First-principles data

| Crystal | Symmetry | System | Method | Result |
|---|---|---|---|---|
| CuBaPSe4 | I-4, #82 | - | LAK | electron effective mass 1.41 m_e |
| Fe-Co-Pd compound Fe3Co3Pd2 | P4mm, #99 | at 12 GPa | TM | average DOS within approximately ±0.2 eV of the Fermi level 0.562 states/eV per atom; spin polarization P close to the Fermi level -49.58 %; largest atomic spin magnetic moment 2.849 μB |
| lanthanum iron iridium silicide (LaFeIrSi2) | F222, #22 | I-4m2 order | PBEsol+DMFT | calculated E_gap 0.0 eV |
| Sc-Ir-Co compound Sc6IrCo5 | Cmmm, #65 | +1.5% uniaxial strain along [001] | HSE12s | average DOS within approximately ±0.4 eV of the Fermi level 0.400 states/eV per atom; spin polarization P close to the Fermi level -11.28 %; largest atomic spin magnetic moment 1.598 μB |